Simulation summary

[DFT-PBEsol] Sr2MgZn (space group R3m) (remark: without LO-TO splitting): highest optical phonon frequency at Γ = 237 cm-1
[hybrid DFT (HSE06)] Mg2In5Bi (space group Pbam), (100) slab, 16.9 Å film: theoretical electronic band gap = 0.00 eV
[hybrid DFT (HSE06)] Sc7SnO12 (space group P1), middle pair: theoretical maximum bandgap in the neighbourhood of the Fermi energy = 2.903 eV, theoretical E_LUMO − E_HOMO = 2.475 eV
[hybrid DFT (HSE06)] Sr2CaYMg8Pt4 (space group Cm): average volume per atom = 23.5 Å^3/atom